Calculated properties

crystal & symmetry & case & functional & remark & result \\
\hline
Cs3KRb2Au3Br3 & Cm & on the lattice of Cs3KRb2Au3Cl3 & PBEsol & - & computed minimum vertical band gap 2.811 eV \\
AlSbO4 & Cmcm & - & LDA & - & computed band gap Eg 1.36 eV \\
CrS2 & Pa-3 & - & WC & - & density of states within about 0.4 eV of the Fermi energy 0.288 states/eV per atom; spin polarisation in the vicinity of the Fermi level -35.62 %; maximum site-projected spin moment 2.356 μB \\
VAu5 & P2/m & +1.5% biaxial strain in the (001) plane, other dimensions held & HSEsol & - & computed band gap Eg 0.00 eV \\
TiTaCu & P4/nmm & - & rVV10 & - & computed band gap Eg 0.00 eV \\
HgZn3S3Se & R3m & - & Stillinger-Weber (force field) & without LO-TO splitting & highest phonon wavenumber at q = 0 (without LO–TO splitting) 456 cm⁻¹ \\
Ag3Au & I4/mmm & (001) in-plane biaxial strain of -2% & EAM (force field) & - & lowest optical-branch frequency at the BZ center (negative for an imaginary mode) 97.55 cm⁻¹ \\
Al2B6N5P3 & P3m1 & - & PET-OMat-S (machine-learned potential) & without LO-TO splitting & highest phonon wavenumber at q = 0 (without LO–TO splitting) 1036 cm⁻¹ \\
TiSnS3Te & P3m1 & - & rVV10 & - & density of states within about 0.2 eV of the Fermi energy 0.628 states/eV per atom \\
Bi4Te3S3 & Pmn21 & - & r2SCAN+D3(BJ) & - & lattice parameter a 4.167 Å; length of lattice vector b 13.01 Å; c-axis lattice parameter 11.57 Å; ρ 6.961 g/cc; average nearest-neighbor distance ⟨dNN⟩ 2.758 Å; smallest first-neighbour distance of tellurium 2.895 Å \\
SnCuBaSb & Cmcm & - & LDA & - & density of states within about 0.2 eV of the Fermi energy 0.393 states/eV per atom \\
Pb2AgLiI6 & R3 & - & LDA & - & volume 34.5 Å³ per atom \\